First-principles data

Within HSE06@PBE, InAl2PAs2 (I-4m2) is found to have a theoretical direct band gap of 1.989 eV.